formula; symmetry; system; theory; remark; result
Fr₂NaTlCl₆; Fm-3m; -; HSEsol; -; "calculated maximum gap around the Fermi energy 3.119 eV; calculated highest occupied to lowest unoccupied eigenvalue gap 3.119 eV"
Ir₈Cu (110) surface; I4/mmm; 11.4 Å thick film; HSE06; doubtful: it includes the strain energy of another functional's geometry; surface energy γ 3.23 J m-2
trigonal Se; P3121; Al substituting for Se, 5.56% Al; r2SCAN+D3(BJ); -; "unit-cell parameter a 4.170 Å; cell length c 5.029 Å; average distance from the impurity site to the 2 nearest atoms 2.494 Å; ΔV_atom/V_atom -7.400 %"
Pd6Ag2Cu3; R-3m; Pt substituting for Pd (next to 6 Cu and 6 Pd), 16.7% Pt; MS-PBEl; -; D(E) averaged from about 0.4 eV below to about 0.4 eV above E_F 0.775 states/eV per atom
KNbO₃; Amm2; substitutional N impurity at the O site (N_O) (5-fold site), substituted fraction x = 1/24; HSEsol; doubtful; calculated maximum gap around the Fermi energy 1.694 eV
V₂CoNiSi₂; R-3m; -; PET-OMat-S (machine-learned potential); doubtful: it relaxed to a cell whose proportions differ from the given one's by over 8%; softest optical mode frequency at q = 0 (negative if unstable) 148.5 cm⁻¹
In₃GaSe₃S; Pmc2₁; freestanding sheet, 1 monolayer; HISS; -; calculated bandgap energy 2.77 eV
Zr₃MoC₂N₂; Cm; -; PBEsol; -; softest optical mode frequency at q = 0 (negative if unstable) 137.0 cm⁻¹
VPtSSe₃; Cm; freestanding sheet, 2L; rVV10; -; magnetic moment per atom 0.16 μB per atom
Be₃ZnCd₂Se₃Te₃; P31m; -; MACE-MPA-0 (machine-learned potential); -; atomic volume 25.2 Å³ per atom
Ta₄AlC₃; P6₃/mmc; substitutional F impurity at the C site (F_C) (site 2 of 2), 16.7% F-doped; r2SCAN+SOC; -; D(E) averaged from about 0.4 eV below to about 0.4 eV above E_F 0.398 states/eV per atom
D022 VAl3; I4/mmm; -; optB88-vdW; -; D(E) averaged from about 0.4 eV below to about 0.4 eV above E_F 0.286 states/eV per atom
CsMgInAs2; C2/m; (010) surface, 8.8 Å film; N12-SX; -; calculated bandgap energy 1.21 eV
Ni2AuSn4; R-3m; Zn substituting for Ni, 1 in 8; BEEF-vdW; -; D(E) averaged from about 0.4 eV below to about 0.4 eV above E_F 0.428 states/eV per atom
MgCd₂Cl₆; -; neutral Cl monovacancy (V_Cl) (next to 3 Cd) in a sheet, relative to the pure elements, supercell of 27 atoms; PBEsol+D3; doubtful: it includes the strain energy of another functional's geometry; E_form 3.83 eV
Ba₂MgBi₂ (110) surface; Cmc2₁; 4.8 Å thick film; PBEsol; -; electron affinity (EA) 2.32 eV
SnGe₄Si; P1; neutral Ge-on-Si antisite defect (Ge_Si) (next to 2 Ge and 2 Sn), relative to the pure elements, supercell of 24 atoms; LDA; doubtful: it includes the strain energy of another functional's geometry; E_form -0.14 eV
Pd₉Cu₂Zn; P4/mmm; substitutional Al impurity at the Zn site (Al_Zn), substituted fraction x = 1/4; r²SCAN; -; "unit-cell parameter a 3.852 Å; cell length c 11.53 Å; average distance from the impurity site to the 12 nearest atoms 2.721 Å; ΔV_atom/V_atom 0.024 %"
BeTlCl₃ (110) surface; C2/m; 20.4 Å thick film; vdW-DF2; -; electron affinity (EA) 3.17 eV
wolframite-type ScNbO₄ (010) surface; -; 11.3 Å thick film; r²SCAN; doubtful: the cells may differ in a second way, such as a distortion that only some of them made, so their differences needn't come from the stated change; surface energy γ 0.96 J m-2
MgYAg₆; C2/m; -; PET-MAD-S 1.6 (machine-learned potential); -; bulk elastic modulus 77 GPa
Sr2MgPt2Sn3; Cm; (010) surface, 8.8 Å film; HSE06; doubtful: it includes the strain energy of another functional's geometry; surface energy γ 0.92 J m-2
BaPtGa; P2₁3; neutral Ba interstitial (Baᵢ), relative to the pure elements, supercell of 24 atoms; PET-OMAD-S (machine-learned potential); -; E_form 2.24 eV
Mg₆CdZnO₈; Cmmm; substitutional Cu impurity at the Mg site (Cu_Mg) (site 2 of 2), substituted fraction x = 1/12; r²SCAN; -; "total spin magnetic moment of the cell 1 μB; largest atomic spin magnetic moment 0.668 μB"